First-principles data

Q: What does HSE06 give for Ru substituting for Ge in Mg2GeO4 (I41/amd) (1 in 4)?
A: The cell parameter a is 5.865 Å, the unit-cell parameter c is 8.297 Å, the avg. dopant–NN distance (4 neighbors) is 1.891 Å and the relative variation of the volume per atom is 1.953 %.

Q: What does r2SCAN give for P incorporated on the S sublattice (PS) (next to 4 Zn) in Cd$_2$Zn$_3$S$_5$ (Cm, No. 8) (1 in 15)?
A: The cell parameter a is 6.821 Å, the length of lattice vector b is 19.95 Å, the unit-cell parameter c is 3.927 Å, the avg. dopant–NN distance (4 neighbors) is 2.326 Å and the relative variation of the volume per atom is 0.110 %.

Q: What does r2SCAN give for TiMo$_5$IrAg (Pmm2, No. 25)?
A: The cell parameter a is 5.002 Å, the length of lattice vector b is 5.016 Å and the unit-cell parameter c is 4.978 Å.

Q: What does r2SCAN give for SbNO (Cc, No. 9)?
A: The cell parameter a is 7.794 Å, the length of lattice vector b is 7.839 Å, the unit-cell parameter c is 5.265 Å, the D$_{calc}$ is 4.175 g/cm^3, the avg. NN distance r$_{NN}$ is 1.937 Å and the average distance between Sb and its 4 nearest neighbours is 1.940 Å.

Task: estimate the PBEsol result for Fe incorporated on the Pt sublattice (FePt) in Pt$_2$Sn$_3$ (P6$_3$/mmc, No. 194) (8.33% Fe).
Answer: cell parameter a 4.337 Å, unit-cell parameter c 12.96 Å, avg. dopant–NN distance (8 neighbors) 2.687 Å and relative variation of the volume per atom -1.126 %

Q: What does r2SCAN give for Sb incorporated on the Sn sublattice (SbSn) (10-fold site) in Pd$_2$AgSn$_4$ (R-3m, No. 166) (1 in 16)?
A: The cell parameter a is 4.398 Å, the unit-cell parameter c is 27.79 Å, the avg. dopant–NN distance (10 neighbors) is 3.057 Å and the relative variation of the volume per atom is 0.424 %.

Task: estimate the r2SCAN result for WFeCo$_2$ (P4/mmm, No. 123).
Answer: cell parameter a 3.530 Å and unit-cell parameter c 3.622 Å

Q: What does PBEsol give for Y2Pt9Ag (P4/mmm)?
A: The cell parameter a is 4.020 Å and the unit-cell parameter c is 12.10 Å.

Task: estimate the r2SCAN result for As incorporated on the Se sublattice (AsSe) in Cu$_2$InSeS$_2$ (Cc, No. 9) (1 in 6).
Answer: cell parameter a 6.781 Å, length of lattice vector b 11.68 Å, unit-cell parameter c 6.743 Å, avg. dopant–NN distance (4 neighbors) 2.423 Å and relative variation of the volume per atom -0.141 %

Q: What does r2SCAN give for Hf2TiSiC4 (P3m1)?
A: The cell parameter a is 3.404 Å and the unit-cell parameter c is 11.01 Å.

Q: What does r2SCAN give for HfNb3CN2 (Imm2)?
A: The cell parameter a is 4.446 Å, the length of lattice vector b is 4.471 Å, the unit-cell parameter c is 8.804 Å, the D$_{calc}$ is 9.435 g/cm^3, the avg. NN distance r$_{NN}$ is 2.161 Å and the shortest interatomic distance is 2.129 Å.

Task: estimate the r2SCAN result for CuGePSe (R3m, No. 160).
Answer: cell parameter a 3.847 Å and unit-cell parameter c 19.05 Å

Q: What does r2SCAN give for Sn substituting for Zn in Y2ZnAl (Amm2) (1 in 6)?
A: The cell parameter a is 4.368 Å, the length of lattice vector b is 3.934 Å, the unit-cell parameter c is 11.43 Å, the avg. dopant–NN distance (2 neighbors) is 2.797 Å and the relative variation of the volume per atom is 1.739 %.

Q: What does PBEsol give for Ti$_3$SiC (Cmcm, No. 63)?
A: The cell parameter a is 3.120 Å, the length of lattice vector b is 10.34 Å and the unit-cell parameter c is 8.201 Å.

Task: estimate the HSE06 result for Pb incorporated on the Si sublattice (PbSi) in K2NiF4-type calcium orthosilicate (1 in 5).
Answer: cell parameter a 3.692 Å, unit-cell parameter c 11.69 Å, avg. dopant–NN distance (6 neighbors) 2.054 Å and relative variation of the volume per atom 7.744 %

Q: What does HSE06 give for Cd incorporated on the Ca sublattice (CdCa) in CaTl$_2$O$_4$ (Cmcm, No. 63) (1 in 6)?
A: The cell parameter a is 3.315 Å, the length of lattice vector b is 11.02 Å, the unit-cell parameter c is 10.50 Å, the avg. dopant–NN distance (6 neighbors) is 2.415 Å and the relative variation of the volume per atom is -0.319 %.

Q: What does HSE06 give for Se incorporated on the Cl sublattice (SeCl) in LiH$_2$OCl (Pmma, No. 51) (1 in 8)?
A: The cell parameter a is 5.872 Å, the length of lattice vector b is 3.942 Å, the unit-cell parameter c is 5.037 Å, the avg. dopant–NN distance (2 neighbors) is 2.253 Å and the relative variation of the volume per atom is 2.349 %.

Task: estimate the PBEsol result for Sb substituting for Te (10-fold site) in SmTl9Te6 (I4/m) (16.7% Sb).
Answer: cell parameter a 8.620 Å, unit-cell parameter c 13.22 Å, avg. dopant–NN distance (10 neighbors) 3.436 Å and relative variation of the volume per atom -1.808 %

Task: estimate the HSE06 result for LaAgSeTe (P2$_1$/c, No. 14).
Answer: cell parameter a 6.846 Å, length of lattice vector b 8.015 Å and unit-cell parameter c 7.891 Å

Q: What does HSE06 give for SrMn$_2$F$_6$ (C2/m, No. 12) (remark: not the ground state)?
A: The cell parameter a is 10.83 Å, the length of lattice vector b is 4.090 Å, the unit-cell parameter c is 7.511 Å, the D$_{calc}$ is 3.587 g/cm^3, the avg. NN distance r$_{NN}$ is 2.120 Å and the angle between the a and c axes of the conventional cell is 119.9 °.

Q: What does r2SCAN give for BaSrPtZn (R3m, No. 160)?
A: The cell parameter a is 4.473 Å, the unit-cell parameter c is 24.50 Å, the D$_{calc}$ is 5.697 g/cm^3, the avg. NN distance r$_{NN}$ is 2.937 Å and the shortest interatomic distance is 2.582 Å.

Task: estimate the r2SCAN result for Lu incorporated on the Au sublattice ($\mathrm{Lu_{Au}}$) in A15 V$_3$Au (Pm-3n, No. 223) (25% Lu).
Answer: cell parameter a 4.882 Å, avg. dopant–NN distance (12 neighbors) 2.774 Å and relative variation of the volume per atom 2.651 %

Task: estimate the r2SCAN result for I incorporated on the Te sublattice (ITe) (site 1 of 6) in Sn$_3$Ge$_5$Se$_2$Te$_6$ (Cm, No. 8) (1 in 18).
Answer: cell parameter a 7.865 Å, length of lattice vector b 4.269 Å, unit-cell parameter c 27.74 Å, avg. dopant–NN distance (6 neighbors) 3.359 Å and relative variation of the volume per atom 0.654 %

Task: estimate the r2SCAN result for Se substituting for Ru in B20 RuGe (P213) (1 in 16).
Answer: cell parameter a 4.885 Å, avg. dopant–NN distance (13 neighbors) 2.861 Å and relative variation of the volume per atom 1.901 %